Calculated properties

r2SCAN+U run on NaCrW2O8 (P2/c) finished: d_NN(W–O) = 1.72 angstrom, d_NN(Cr–O) = 1.96 angstrom, d_NN(Na–O) = 2.33 angstrom
r2SCAN meta-GGA run on K2Cu3Zn(PO4)3F (P21/m) finished: d_NN(P–O) = 1.52 angstrom, d_NN(Cu–O) = 1.90 angstrom, d_NN(Cu–F) = 1.93 angstrom, d_NN(Zn–O) = 1.93 angstrom, d_NN(K–F) = 2.67 angstrom, d_NN(K–O) = 2.77 angstrom
r2SCAN+rVV10 run on Ba5As4 (Cmce) finished: first-neighbor distance r(As–As) = 2.54 angstrom, d_NN(Ba–As) = 3.28 angstrom
r2SCAN+rVV10 run on Cs3Na2InI6 (C2/m) finished: d_NN(Na–I) = 3.23 angstrom, d_NN(In–I) = 3.45 angstrom, d_NN(Cs–I) = 3.72 angstrom
r2SCAN meta-GGA run on Zr11Rh4In9 (Cmmm) finished: d_NN(Zr–Rh) = 2.70 angstrom, d_NN(Rh–In) = 2.90 angstrom, d_NN(Zr–In) = 3.03 angstrom
r2SCAN meta-GGA run on Nb4Ru5Pt (C2/m) finished: d_NN(Nb–Ru) = 2.61 angstrom, d_NN(Nb–Pt) = 2.72 angstrom
r2SCAN meta-GGA run on NdCoGe (P4/nmm) finished: d_NN(Co–Ge) = 2.48 angstrom, d_NN(Nd–Co) = 2.94 angstrom
r2SCAN meta-GGA run on La2P4O13 (C2221) finished: d_NN(P–O) = 1.49 angstrom, d_NN(La–O) = 2.37 angstrom